According to r²SCAN, a (101̄0) surface slab of SmCd₂ (around 9 Å in thickness) has an electron work function of 4.1 eV. At the AM05 level, the orthorhombic CaZnSn (001) surface (Pnma, No. 62) (d_slab = 7.9 Å) shows an electron work function of 1.9 eV.